Computed values

C3H2N6O2 [P212121] by r²SCAN+rVV10 -> electron DOS mass m_de 19 m0, effective density of states in the conduction band at 300 K 2e+21 cm^-3, energy of the next conduction band above the lowest one 0.00 eV, hole effective mass m_p* 48 m0, hole DOS mass m_dh 25 m0, effective density of states in the valence band at 300 K 3.1e+21 cm^-3
V2Ni9Zn [P4/mmm] by DFT-r2SCAN -> V_zz at the V nucleus 0.69 ×10²¹ V/m², V quadrupolar asymmetry parameter η_Q 0.00, abs(C_Q) for V 0.873 MHz, highest-frequency V NQR line 0.187 MHz, V_zz at the Zn nucleus 0.64 ×10²¹ V/m², Zn quadrupolar asymmetry parameter η_Q 0.00
Ru2AlSi [Fm-3m] by DFT-r2SCAN -> imaginary part of the interband dielectric function at 0.5 eV 9.1, imaginary part of the interband dielectric function at 0.75 eV 2.6, imaginary part of the interband dielectric function at 1 eV 1.4, imaginary part of the interband dielectric function at 1.25 eV 0.94, imaginary part of the interband dielectric function at 1.5 eV 0.82, imaginary part of the interband dielectric function at 2 eV 3.1
Hf2TiO6 [P42/mnm] by DFT-r2SCAN -> electron DOS mass m_de 12 m0, effective density of states in the conduction band at 300 K 1.1e+21 cm^-3, energy of the next conduction band above the lowest one 0.00 eV, hole effective mass m_p* 2.1 m0, hole DOS mass m_dh 2.1 m0, effective density of states in the valence band at 300 K 7.8e+19 cm^-3
BaEu(CN2)Br2 [Cm] by DFT-r2SCAN -> energy above the hull (EAH) 25 meV/atom, cohesive energy of the solid 5.04 eV per atom, ρ 4.72 g/cm³
Os2OF8 [C2/m] by r²SCAN+rVV10 -> Os-projected spin moment magnitude from a calculation with spin-orbit coupling 0.97 Bohr magnetons
MnPt2O6 [P-31m] by DFT-r2SCAN -> shear modulus of elasticity 119 GPa, Young's modulus (Y) 304 GPa, Poisson ratio (ν) 0.27, ρ 9.90 g/cm³, bulk modulus −V(∂P/∂V) 213 GPa, elastic anisotropy index Aᵁ 1.4
Ca2FeO4 [I4/mmm] by r²SCAN+U -> imaginary part of the interband dielectric function at 0.5 eV 4.1, imaginary part of the interband dielectric function at 0.75 eV 2.6, imaginary part of the interband dielectric function at 1 eV 2.2, imaginary part of the interband dielectric function at 1.25 eV 1.5, imaginary part of the interband dielectric function at 1.5 eV 0.92, imaginary part of the interband dielectric function at 2 eV 0.92